DFT results

optB88-vdW//rev-vdW-DF2 predicts that the BH₃* → BH₂* + H* step on an Ru(101̄5) slab with 2.4 Me-amd per nm² already adsorbed (1.69 nm² cell, Me-amd: N,N'-dimethylacetamidinate) (remark: the same calculation in rev-vdW-DF2 missed its lab check on clean surfaces' barriers; any barrier to entering the layer is left out) has an apparent activation barrier, referenced to the gas-phase reactant of -2.35 eV.